Simulation summary

## Ru(0001) with 1 ML of H in fcc sites, In atom (bonded to 3 Cl, and to Ru of the surface) of intact adsorbed InCl3, coverage 0.99 per nm²
PBEsol ΔSCF on r²SCAN+rVV10 geometries results
remark: its lab check passed, but had no case like this; its calibration, in a metal, may not carry over
core-level In 3d5/2 binding energy (from the Fermi level, calibrated to one measured line): 444.02 eV

## silver interstitial in amorphous Ta2O5, mean over cells' lowest sites
r2SCAN results
remark: not checked against measurements; a learned potential made the glass; charge or spin leaves the guest in some cells; a charge between them is left out, as it didn't stay on the guest
transition level above valence band (+1/-1): 3.52 eV

## (100) silicon with a 2×1 dimer reconstruction and every dimer atom singly H-terminated, etch step (*Si)SiI3 → *SiI + SiI2(g) (SiI2 leaving; once the site has reacted with 2 HI), 1.18 nm² cell
HSE06-D3(BJ)//r²SCAN+rVV10 results
remark: r2SCAN+rVV10 missed its lab check on barriers; may include the relief of strain in an etched pit
reverse barrier (from the adsorbed products): 0.24 eV

## wurtzite ZnO with Cd on 8.33% of the cation sites, (0001) film at 0% biaxial strain, one quasi-random Zn44Cd4O48 cell, lowest unconstrained path found for polarization reversal in 48 formula units
HSE06 on r²SCAN+rVV10 geometries results
calculated band gap (at the transition state): 2.37 eV

## ordered Mg0.5Zn0.5O (space group Pmc2_1, No. 26), P interstitial, an ordered alloy, in the growth that favours it most, with chemical potentials relative to the elements of -1.41 eV for P
r²SCAN with HSE06 band edges results
remark: a lower state may be missing; the host itself is unstable; the chemical potentials are unsure; not checked against measurements
formation energy with Fermi level at valence band top (charge +2): 0.30 eV
formation energy with Fermi level at valence band top (charge +1): 2.71 eV
formation energy with Fermi level at valence band top (charge 0): 5.28 eV
formation energy with Fermi level at valence band top (charge -1): 9.12 eV

## TaH3I2 + SiH4 → TaH4I + SiH3I (gas-phase ligand exchange)
ωB97M-V//ωB97X-D3(BJ) results
remark: not checked against measurements; the saddle lies below the separated products
activation enthalpy at 298 K (from separated reactants, singlet path): 53.7 kJ/mol

## a shorted capacitor of polar (Pca21) Hf0.5Zr0.5O2 (111) between Ir(111) electrodes, 6 cation planes thick, ordered alloy, fcc Ir strained to fit the film, abrupt single-domain model, polarization counted from cubic fluorite, with 1/2 O added and 1/2 H added for each outermost cation at its top interface, polarized toward the top interface
HSE06 band edges on the r²SCAN+rVV10 line-up results
remark: this method missed its lab check
electron barrier (interface that the polarization points away from): 2.66 eV
electron barrier (interface that the polarization points toward): 3.36 eV
hole barrier (interface that the polarization points away from): 3.09 eV
hole barrier (interface that the polarization points toward): 2.40 eV

## scission of the Si-N bond of Si(NHSiH3)2(NH2)-NH2 (a Si3N4 model cluster) by H2PO4⁻ in aqueous solution, 3 further explicit waters, etchant at 1 mol/L, an alternative to the lowest path found, associative path
LC-ωPBE-D3(BJ)/SMD//B3LYP-D4 results
remark: this method missed its lab check; ωB97M-V's Si-N barriers are far below those from measured etch rates
Gibbs energy barrier at 25 °C (largest rise from the reactants or any minimum reached first): 27.3 kJ/mol

## gas-phase dissociative ionization e⁻ + Ru(NH2)(hfac)(CO)2 → Ru(hfac)(CO)2⁺ + NH2 + 2 e⁻, hfac: hexafluoroacetylacetonato
PBE0-D3(BJ)//ωB97X-D3(BJ) results
remark: not checked against measurements
thermochemical threshold energy at 0 K: 10.57 eV

## Si3H8 adsorbed on Co/Si-terminated CoSi(100) precovered with 3.4 CH2CHCH2 per nm², 1.17 nm² cell
optB88-vdW//rev-vdW-DF2 results
remark: the same calculation in rev-vdW-DF2 missed its lab check on clean surfaces; the layer rearranges into a higher form than its reference, and a lower one may exist; it may split as it lands; an adsorbate has partly split; an adsorbed state may be short-lived
change in adsorption energy from the clean surface (positive if weaker): 1.67 eV

## Ar at the coincidence boundary between Mo (110) and TiN (001), most stable site, one solute atom per 0.84 nm², matched at 12:10 surface cells, rotated by 26.2°, TiN strained by -1.9% and -4.1%
r2SCAN results
remark: an idealized interface, with no sites tried inside the TiN
shortest Ar-Mo distance from the solute: 2.47 Å
shortest Ar-N distance from the solute: 2.58 Å
shortest Ar-Ti distance from the solute: 3.07 Å
Bader charge of the Ar solute: -0.20 e
Voronoi volume of the Ar solute: 20.1 Å³

## O-vacancy defect close to the HfO2-on-GaAs(001) interface (GaAs termination: Ga), 1.1 Å into the amorphous HfO2 from interface 2, the lower cation-terminated (001) face of GaAs against HfO2, at a site bonded to 1 Ga + 2 Hf
HSE06 results
remark: one site in one model; one charge is only metastable; includes a wider rearrangement of the stack; the defect moves or rebonds away from this site; not converged with the cell's size; a lower structure may be missing; this method missed its lab check; includes rebonding
mass-weighted displacement ΔQ between the charge states (+2/0): 28.0 amu^½ Å

## Ga dangling bond (backed by two As and one O) with added NH2 near the interface of Al2O3 on Ga-terminated GaAs(001), 0.7 Å into the GaAs from interface 1, the upper cation-terminated (001) face of GaAs against Al2O3
r2SCAN results
remark: one site in one model; the site was built around H, so may be tight; a lower structure may be missing; the passivant also bonds to other atoms; not checked against measurements
passivation reaction energy (negative if exothermic) exchanging atoms with N2 molecules and H2 molecules (Fermi level at mid-gap of GaAs): -2.02 eV
passivation reaction energy (negative if exothermic) from NH3, releasing 1/2 H2 (Fermi level at mid-gap of GaAs): -1.03 eV

## bare Ge(100) p(2×2) surface with tilted dimers, C atom (in CH3; bonded to 3 H, and to Ge of the surface) of the adsorbed product of the step AlMe2(OiPr) → AlMe(OiPr)* + Me*, coverage 0.78 per nm²
HSE06 ΔSCF on r²SCAN+rVV10 geometries results
remark: not checked against measurements; the product may have lower forms
core-level C 1s binding-energy shift (relative to C bonded to 3 H and Al in gaseous AlMe2(OiPr)): -1.00 eV

## TaC (space group Fm-3m), Bi migration by the vacancy mechanism, on Ta's site, paired with a vacancy of Ta
r2SCAN results
remark: this method missed its lab check; a saddle isn't fully relaxed
activation energy of diffusion at a fixed vacancy concentration: 4.80 eV

## 4H-SiC, Ca on the Si site, 4H polytype, quasi-cubic (k) Si site, charge -2
PBEsol (partly with r²SCAN force constants) + T-matrix results
remark: not checked against measurements; the defect's scattering is probably a little low; a charged defect's resonance can depend on the cell's size; from a small supercell, whose images affect the defect strongly
lowest resonant phonon-scattering frequency (sharp or broad, from the scattering phase shifts): 4.7 THz